## kesterite Na2ZnSnS4
r2SCAN+rVV10 results
G-modulus: 9 GPa
E-modulus: 24 GPa

## orthorhombic Ti3Pd4Zn4 (space group Immm)
r2SCAN meta-GGA results
G-modulus: 46 GPa
E-modulus: 126 GPa